Computed values

Compound, Space group, Case, Theory, Remark, Result
ZrGa₂Al, I4̄m2, "(100) surface plane, film thickness 5.8 Å", r2SCAN meta-GGA, -, surface energy 1.7 J/m2
CaMg₃Cu₃, P6₃/m, "(0001) surface plane, film thickness 4.2 Å", r2SCAN meta-GGA, doubtful, density of states within about 0.2 eV of the Fermi level 0.419 states/eV per atom